Computed values

Q: What does rev-vdW-DF2 give for the elementary step CH₃NC(CH₃)O* + * → CH₃C(O)NCH₂* + H* on Ru(0001)?
A: The TS C···H distance (bond cleavage) is 1.51 angstrom, the magnitude of the imaginary frequency at the transition state in the rigid-slab approximation is 924 cm-1, the q_Bader(ads) at the TS is -0.55 e and the E_ZPE(TS) − E_ZPE(IS) is -0.15 eV.

Q: What does rev-vdW-DF2 give for the elementary step CH₃C(CH)N* + * → CH₂C(CH)N* + H* on Mo(111)?
A: The TS C···H distance (bond cleavage) is 1.66 angstrom, the magnitude of the imaginary frequency at the transition state in the rigid-slab approximation is 941 cm-1, the q_Bader(ads) at the TS is -1.80 e and the E_ZPE(TS) − E_ZPE(IS) is -0.15 eV.